Calculated properties

Q: What does GLLB-SC give for C4 Si3 Zr1 [P-4m2, no. 115] (remark: doubtful)?
A: The reciprocal of the direction-averaged inverse hole effective mass is 0.774 m0.